- non-crystalline InGaZnO4 formed by cooling at 3 kelvin per picosecond, O atom (bonded to 1 In, 1 Ga and 1 Zn; 2.98 Å from the defect) at an O vacancy (charge 0; the missing O was bonded to 1 In, 1 Ga and 2 Zn; nearest metals Ga at 1.6 Å, Zn at 1.9 Å, Zn at 2.5 Å, In at 2.5 Å and Ga at 3.5 Å): DFT-r2SCAN (remark: not checked against measurements; a learned potential made the glass; with the core hole its sign may differ) ΔEB(O 1s, initial state) with respect to the pristine-film O average -0.62 eV, initial-state contribution to the O 1s binding energy shift, referenced to the same atom with no defect present -0.33 eV
- Mg-doped wurtzite ZnS with Mg on 8.33% of cation sites, zero pressure, one Zn44Mg4S48 SQS, single-domain state: DFT-r2SCAN (remark: not checked against measurements) elastic modulus C11 123 GPa, elastic modulus C12 58 GPa, elastic modulus C13 45 GPa, elastic modulus C33 145 GPa, elastic modulus C44 28 GPa